Task: estimate the r2SCAN+rVV10 result for MoSn2S2Se4 (P3m1) (at 4.5 GPa).
Answer: DOS within ~0.2 eV of E$_{F}$ 0.153 states/eV per atom

Task: estimate the MACE-MPA-0 (machine-learned potential) result for TaCo2B (P21/c).
Answer: compression modulus 287 GPa